Calculated properties

At the optB88-vdW//rev-vdW-DF2 level, the splitting of surface-bound N2O into surface-bound NO and one nitrogen adatom on rhodium (111) precovered with methylcyclopentadienyl at an areal density of 1.9 nm⁻² (A = 1.57 nm²) (remark: the same calculation in rev-vdW-DF2 missed its lab check on clean surfaces' barriers) shows an ETS − EIS, with the adsorbed reactant as initial state of 0.42 eV, a reverse activation barrier from the separately adsorbed products of 2.07 eV and an apparent activation barrier, referenced to the gas-phase reactant of -0.50 eV.

According to r²SCAN+rVV10//rev-vdW-DF2, the reaction Ir(MeCp)(cod)* → Ir(cyclo[C(CH2)CHCHCHCH])(cod)* + H* on Ir(111) precovered with 3.7 NH per nm² (1.61 nm² cell, cod: 1,5-cyclooctadiene) (remark: the same calculation in rev-vdW-DF2 missed its lab check on clean surfaces' barriers; the layer has a lower arrangement that the search missed; the search may have missed a lower arrangement of the layer) has an ETS − EIS, with the adsorbed reactant as initial state of 1.11 eV.

According to RPBE//rev-vdW-DF2, the elementary step RuCl2(CO)3* → RuCl(CO)3* + Cl* on O-covered Ru(0001) with 7.9 preadsorbed O atoms per nm² (A = 1.02 nm²) (remark: the barrier may be too high, as the path starts above the reactants' lowest state) has an ETS − EIS, with the adsorbed reactant as initial state of 0.54 eV, an apparent activation barrier, referenced to the gas-phase reactant of 0.20 eV and a transition-state destabilization relative to the clean surface, both energies referenced to the gas (positive = less stable) of 2.88 eV.